Simulation summary

r2SCAN+rVV10 predicts that Y₆GaTe₃S₂ [C2/m] has a net moment of 0.0 μB per atom.
r2SCAN meta-GGA gives NaSr₂ [I4/mmm] a net moment of 0.0 μB per atom.
HSE06+D3 predicts that HgAu₂GeSe₃S [Cm] has a calculated least direct gap of 0.96 eV, a calculated band gap with spin-orbit coupling of 0.87 eV, a density of 8.20 g/cm³ and an energy above competing phases of 109 meV/atom.
r2SCAN meta-GGA predicts that V₃Si₂O₈ [Cmce] has a volume of 10 Å³ per atom.
r2SCAN meta-GGA gives an YMgCu₁₀(02-21) slab [R3m] a surface energy of 1.5 J/m².
r2SCAN meta-GGA predicts that a MAX-phase Cr₂GaN(10-12) slab has a surface energy of 1.6 J/m².
r2SCAN meta-GGA predicts that the (31-2) surface of CaAgZn [C2/m] has a surface energy of 0.8 J/m².
r2SCAN meta-GGA predicts that bismuth tetroxide (BiO₂) [C2/c] has an electronic permittivity by r2SCAN of 6.29.